Task: estimate the r²SCAN on HSE06 geometries result for the Sc(Hf)-C(O) complex in monoclinic hafnium dioxide (charge +1, spin 1, on the O site with 3 Hf at a mean 2.08 Å, about C1 symmetry, nucleus: O with 4 Hf at 2.16 to 2.29 Å, 2.65 Å from the atom with the most spin) (remark: the ground state is unsure; in a test radical the isotropic part was over 25% off the all-electron value).
Answer: isotropic ¹⁷O hyperfine coupling a -5.49 MHz and axial ¹⁷O hyperfine coupling b (A∥ = a + 2b) -2.11 MHz

Q: What does r²SCAN on HSE06 geometries give for the O(i)-Ga(Al) complex in sapphire (aluminium oxide) (charge +1, spin 1/2, about C1 symmetry, nucleus: O with 4 Al at 1.85 to 2.05 Å, 2.26 Å from the atom with the most spin) (remark: in a test radical the isotropic part was over 25% off the all-electron value)?
A: The isotropic ¹⁷O hyperfine coupling a is -31.5 MHz and the axial ¹⁷O hyperfine coupling b (A∥ = a + 2b) is -23.1 MHz.